Simulation summary

Q: What does rev-vdW-DF2 give for MoO2Cl2 on Si-precovered Mo(321) (5.4 Si/nm²) (in-plane cell area 1.11 nm²) (remark: it may split as it lands)?
A: The d_min(Mo_ads-Mo_surf) is 2.51 Å, the smallest bond length between Mo of the adsorbate and Si of the surface is 2.92 Å, the smallest bond length between Cl of the adsorbate and Mo of the surface is 2.46 Å, the smallest bond length between O of the adsorbate and Si of the surface is 1.66 Å, the longest Mo–Cl bond in the adsorbed species is 2.46 Å and the longest Mo–O bond in the adsorbed species is 1.97 Å.